Computed values

GGA-PBEsol run on tetragonal SrCo2PAs [I4mm], Rh on the Co site, sublattice concentration 1/10 finished: lattice constant a = 3.809 Å, lattice constant c = 11.61 Å, mean distance from the doped site to its 4 nearest neighbours = 2.350 Å, change in volume per atom = 1.308 %
r²SCAN run on monoclinic CsGaSe2 [C2/c] finished: calculated band gap = 3.0 eV
r²SCAN run on rhombohedral Zr2GaC(11-20) surface [R-3m], 9.9 Å thick layer finished: work function = 3.2 eV
HSE06 run on tetragonal BaPdCuGa2(110) surface [P4/nmm], 8.7 Å thick layer finished: calculated band gap = 0.0 eV